DFT results

compound & space group & system & method & remark & result \\
\hline
hexagonal lanthanum oxide & - & Cr-on-La substitution, net spin 3 μB at charge 0 and 4 μB at charge -1 & DFT-r2SCAN & this method missed its lab check & (-1/0) defect level above the top of the valence band 2.52 eV; (-1/0) defect level below the bottom of the conduction band 1.71 eV \\
low quartz (silica) & - & S-on-O substitution next to a F-on-O substitution, charge 0, spin 1/2, about C1 symmetry, nucleus: O with 2 Si at 1.62 to 1.64 Å, 1.64 Å from the atom with the most spin & DFT-HSE06 & this charge is never the stable one & atomic p spin population ρ$_p$ (PAW sphere) 0.046 electrons \\
monoclinic hafnium oxide & P2$_1$/c & interstitial Li next to a Ti-on-Hf substitution, in its lowest form at each charge & DFT-r2SCAN & not checked against measurements & Ω$_{rel}$ at q = 0 0.0 Å^3 \\
Ru(0001), with a full layer of H in fcc hollows & - & C atom (bonded to 3 H and N; one of 2 alike) of intact adsorbed SiH3(NMe2), coverage 0.99 per nm² & PBEsol ΔSCF on r2SCAN+rVV10 geometries & not checked against measurements & core-level C 1s binding-energy shift (relative to C bonded to 3 H and N in gaseous SiH3(NMe2), after adding the adsorbate-free surface's work function) -0.90 eV \\
reactant adduct in the vapor-phase ligand-exchange step WH$_2$(O)F$_2$ + BH$_3$ → WH$_3$(O)F + BH$_2$F & - & singlet & ωB97X-D3(BJ) & - & Mayer bond order (MBO) of the additional H–B bond linking the reactants 0.71; q$_{Hirshfeld}$ (first reactant fragment) 0.09 e \\
amorphous In-Ga-Zn oxide (In:Ga:Zn = 2:3:1) & - & Ga atom (bonded to 5 O at 1.90 to 2.06 Å), defect-free, quenched sample 6 & LAK on r2SCAN geometries & such values missed their lab check; a learned potential made the glass & ⁷¹Ga quadrupolar coupling constant C_Q 12.5 MHz \\
TiN(111) slab capped by a complete layer of NH in place of the next N plane & - & Hf atom (bonded to 4 O, and to 3 N of the surface) of intact adsorbed Hf(OMe)4, coverage 1.08 per nm² & r2SCAN on r2SCAN+rVV10 geometries & an idealized termination & ground-state QTAIM charge of Hf 2.56 e; net Bader charge of the core-ionized hafnium atom, core-hole charge included 2.64 e; Bader electron gain ΔN of the adsorbate in response to core ionization (overestimates the transferred charge) 0.56 \\
a-HfO$_2$ on a-InGa$_3$Zn$_2$O$_8$ & - & Hf atom (bonded to 5 O at 1.99 to 2.15 Å; 2.0 Å from the defect's centre; 0.6 Å into the amorphous HfO2 from the interface) at an O vacancy (charge 0; 2.0 Å into the amorphous HfO2 from the interface) in a stack & r2SCAN ΔSCF on HSE06 geometries & atoms' shifts narrowly missed their lab check; one small model of the interface; this charge may be bound only by the small cell; the frozen core made Hf's shifts 21% too large in test molecules & ΔBE(Hf 4f) vs. the interior mean of defect-free amorphous HfO$_2$ -0.94 eV \\